{"compound": "monoclinic Ga2O3", "system": "Ti–O complex (Ti_{Ga}–O_{i}), charge -1, on the Ga site with 6 O at 1.94 to 2.07 Å, atom: Ga with 5 O at 1.89 to 1.93 Å, 1.9 Å from the defect", "method": "HSE06 ΔSCF on r2SCAN geometries", "remark": "such values missed their lab check, which had only other elements", "core-level Ga 2p binding-energy shift (relative to the same site in the perfect crystal) [eV]": -0.89, "core-level Ga 2p binding-energy shift (relative to the mean over Ga's sites in the perfect crystal) [eV]": -0.84}
{"compound": "added Ru atom in a-La2Hf2O7", "system": "averaged over the lowest-energy site in each cell", "method": "HSE06 on r2SCAN geometries", "remark": "not checked against measurements; a learned potential made the glass", "transition level above valence band (+4/+2) [eV]": 1.97, "transition level above valence band (+2/+1) [eV]": 2.72, "transition level above valence band (+1/0) [eV]": 3.09, "transition level above valence band (0/-1) [eV]": 4.12}